{"compound": "W2S3Te", "space_group": "Pmc21, orthorhombic", "system": "uniaxial strain ε = -3.6% along [100]", "method": "DFT-PBE", "computed E_gap [eV]": 0.81}